First-principles data

crystal  symmetry  case  functional  remark  result
Re(0001) with 1.0×10¹⁴ Br/cm² on its terrace  -  etch step *Re + *Br → ReBr(g) (the Re is an adatom, and takes Br from the terrace), in-plane supercell area: 1.05 nm2  RPBE//r²SCAN+rVV10  not checked against measurements  barrier for the reverse step, starting from the adsorbed products 0.25 eV
As2Se3  C2/m  interstitial Mg  DD-RSH-CAM + a hydrogenic model with r²SCAN's band mass  a lower state may be missing; this method missed its lab check  double donor level (1+/2+) above E_v 0.94 eV; double donor level (1+/2+) below E_c 0.00 eV; donor level (0/1+) above E_v 0.94 eV; donor level (0/1+) below E_c 0.00 eV
monoclinic (P21/c) HfO2 with La on 3.12% of the cation sites and V on 3.12% of the cation sites  -  stress-free, one quasi-random Hf30LaVO64 cell  r²SCAN+rVV10  -  mean Z* of La 4.32 e; mean Z* of Hf 5.17 e; mean Z* of V 5.39 e; mean Z* of O -2.58 e
amorphous In-Ga-Zn-O (In:Ga:Zn = 1:4:1)  -  O atom (of a hydroxyl; neighbours Ga at 1.91 Å (which has 4 O), Ga at 1.93 Å (5 O); H at 0.983 Å; 0.98 Å from the defect) at interstitial H (charge +1; as a hydroxyl; nearest metals Ga at 2.4 Å, Ga at 2.4 Å, Ga at 2.8 Å, Zn at 2.9 Å and Ga at 3.0 Å)  r²SCAN ΔSCF  a learned potential made the glass; without the cell's charged background, about 0.2 eV higher per unit of positive charge  O 1s core-level shift (CLS) from the mean O binding energy in the pristine film 1.81 eV
CF4 adsorbed on bare AlN(10-10)  -  coverage 1.08 per nm², intact  HSE06-D3//r²SCAN+rVV10  not checked against measurements  adsorption energy (negative if bound) -0.28 eV
reactant complex of the gas-phase protolysis Sc(Me-amd)Cp2 + HCl → Sc(Me-amd)CpCl + CpH  -  singlet; Me-amd: N,N'-dimethylacetamidinate  ωB97X-D3(BJ)  -  H-C internuclear distance for the bond formed in going from reactants to products 2.93 Å; H-C Mayer bond order (bond formed by the reaction) 0.00
hexagonal La2O3  P-3m1  Zn on La's site, charge -2, spin 1/2, about Cs symmetry, nucleus: La with 7 O at 2.38 to 2.74 Å, 5.51 Å from the atom with the most spin, mean of 2 alike  DD-PBE0 on HSE06 geometries  this charge is never the stable one; the isotropic part lacks core polarization  ¹³⁹La isotropic hyperfine coupling constant 24.9 MHz; anisotropic ¹³⁹La hyperfine coupling constant b (A∥ = a + 2b) 1.14 MHz
amorphous In-Ga-Zn-O (In:Ga:Zn = 2:1:1)  -  Ga atom (bonded to 5 O at 1.83 to 2.19 Å), quenched, defect-free, sample ID 8  r2SCAN  such values missed their lab check; a learned potential made the glass  ⁷¹Ga quadrupolar coupling constant C_Q -19.8 MHz; EFG asymmetry parameter η 0.46